DFT results

crystal, space group, method, remark, DFT-r2SCAN energy of side-by-side N₂ dissociation products [eV]
(100)-oriented Al₂Fe₂Mn surface, Cmmm, r2SCAN, "on (100), next to Al, Fe and Mn", -2.33